{"formula": "cubic Mg₆TiO₈", "sg": "Fm3̄m", "case": "+1% axial strain in the [001] direction", "xc": "MS1", "remark": "doubtful", "me* [m₀]": 3.06}
{"formula": "orthorhombic AgNiAl₂", "sg": "Pmma", "xc": "PET-OMat-S (machine-learned potential)", "E_f [eV atom⁻¹]": -0.33}